{"compound": "monoclinic CuSn2As3", "space_group": "Cc", "method": "DFT-r2SCAN", "shortest interatomic distance [angstrom]": 2.364}
{"compound": "hexagonal LaAuBi", "space_group": "P63/mmc", "system": "silver replacing gold (Ag_Au), 1/12 substitution", "method": "PET-OMAD-S+D3(BJ) (machine-learned potential)", "substitution energy [eV]": 0.4}
{"compound": "monoclinic TiSi2", "space_group": "C2/c", "method": "DFT-HSE06", "density of states within about 0.4 eV of the Fermi energy [states/eV per atom]": 0.216}
{"compound": "monoclinic Ti6O7", "space_group": "C2/m", "system": "nitrogen replacing oxygen (N_O) (site 3 of 4), 1/14 substitution", "method": "DFT-PBEsol", "substitution energy [eV]": 2.7}